First-principles data

We ran rev-vdW-DF2 on a neutral scandium vacancy in ScGe2SbTe5 [No. 156] (36-site supercell) and found that its average nearest-neighbor outward relaxation at the defect site is -0.051 Å and its largest displacement of a host atom is 0.691 Å.
When a neutral As vacancy (site 2 of 2) in GaAlAs2 [C222] (24-atom cell) is calculated with DFT-PBE, the average nearest-neighbor outward relaxation at the defect site is -0.099 Å and the largest displacement of a host atom is 0.495 Å.